Simulation summary

CaBe₂As₂ in #164 by DFT-HSE06 => calculated band gap 1.26 eV
LiCrSe₂ in #166 by DFT-r2SCAN => largest atomic moment 2.96 μB, magnetisation 0.00 T, lead of parallel spins over the best other order -1 meV per magnetic atom
orthorhombic copper zinc germanium sulfide by DFT-PBE => magnetic moment 0.00 μB/atom
Hf₅BAs₃ in #193 by r2SCAN+rVV10 => density 12.45 g/cm³, energy above competing phases 70 meV/atom, cohesive energy 6.42 eV/atom, states at Fermi level 0.29 per eV per atom